DFT results

beta-trisilicon tetranitride, As-for-Si substitution, charge 0, spin 1/2, about Cs symmetry, nucleus: N with 2 Si at 1.75 Å and 1 As at 1.85 Å, 1.85 Å from the atom with the most spin | r2SCAN on HSE06 geometries (remark: this charge is never the stable one) | quadrupole coupling eQVzz/h of ¹⁴N: -3.28 MHz | net spin on the atom (in its Voronoi cell): 0.026 electrons
2H-aluminium nitride, Al-on-N antisite, charge -1, spin 1/2, about Cs symmetry, nucleus: N with 4 Al at 1.84 to 1.90 Å, 3.21 Å from the atom with the most spin, mean of 2 alike | r2SCAN on HSE06 geometries | quadrupole coupling eQVzz/h of ¹⁴N: -0.83 MHz | net spin on the atom (in its Voronoi cell): 0.014 electrons
orthorhombic disilicon dinitride oxide [Cmc21], N-on-O antisite, charge 0, spin 1/2, about Cs symmetry, nucleus: N with 3 Si at 1.72 to 1.73 Å, 2.76 Å from the atom with the most spin, mean of 2 alike | r2SCAN on HSE06 geometries | quadrupole coupling eQVzz/h of ¹⁴N: -1.89 MHz | net spin on the atom (in its Voronoi cell): 0.036 electrons
wurtzite gallium(III) nitride [P63mc], Ga-on-N antisite, charge 0, spin 1, about C3v symmetry, nucleus: N with 4 Ga at 1.92 to 1.97 Å, 3.39 Å from the atom with the most spin, mean of 3 alike | r2SCAN on HSE06 geometries (remark: the sign means little, as η is near 1) | quadrupole coupling eQVzz/h of ¹⁴N: 0.53 MHz